## PdSi2 (space group I4/mcm, #140)
HSEsol results
bulk modulus K: 160 GPa